Simulation summary

Sr3In7Ga4 [P-1], neutral Sr-on-In antisite (5-fold site), 28-atom cell, from the pure elements / DFT (PBEsol) (remark: doubtful: a reported test of magnetic order or of stability may not show what is said of it) / energy of formation 0.4 eV